{"formula": "PbLuO₂F", "sg": "Pnma", "case": "gap: HSE06, wavelength: 589, thickness: 500", "xc": "HSE06 (with PBE's spin-orbit coupling added)", "calculated difference between the minimum direct and fundamental band gaps including spin–orbit coupling [eV]": 0.23}